{"compound": "Sr4CuAu", "space_group": "P4/mmm", "method": "r²SCAN", "mass density [g/cm3]": 4.601, "nearest-neighbor distance averaged over all atoms [Å]": 3.296, "lattice parameter a [Å]": 5.374, "unit-cell edge length c [Å]": 7.635, "⟨d⟩ from the Cu site to its 8 NNs [Å]": 3.297}
{"compound": "K2MgGeSe4", "space_group": "I-42m", "method": "AM05", "average electron effective mass [m_0]": 0.56}